Calculated properties

| Crystal | System | Theory | Remark | Energy of the transition state relative to the gas-phase reactant [eV] |
|---|---|---|---|---|
| the reaction Mo(C6H6)2* → Mo(C6H6)* + C6H6* on Mo(110) precovered with 1.1 C6H6 per nm² | 1.75 nm² cell | optB88-vdW//rev-vdW-DF2 | the same calculation in rev-vdW-DF2 missed its lab check on clean surfaces' barriers; the barrier may be too high, as the path starts above the reactants' lowest state; a lower path, on which other bonds change too, may exist; the path may rise further; any barrier to entering the layer is left out; only an estimate, as no saddle converged | -0.07 |